Simulation summary

Formula; Symmetry; Functional; Β of the conventional cell [°]
GaIn₃P₂As₂; C2, no. 5; hybrid DFT (HSE06); 134.9
Zn₈Ag₂AuCu₃; Pm, no. 6; DFT (r2SCAN); 110.2